Within PBEsol, KMgBN$_{2}$ (space group I-4m2, tetragonal) is found to have a cell volume per atom of 18.3 Å^3/atom.
Within r2SCAN, RbPdH3 (space group P63/mmc) is found to have a cell volume per atom of 16.2 Å^3/atom.
Cs2SrH4 (space group I4/mmm) was studied in vdW-DF2, where its cell volume per atom equals 27.0 Å^3/atom.
Within mBEEF, MgYCo4 (space group F-43m) is found to have a cell volume per atom of 14.3 Å^3/atom.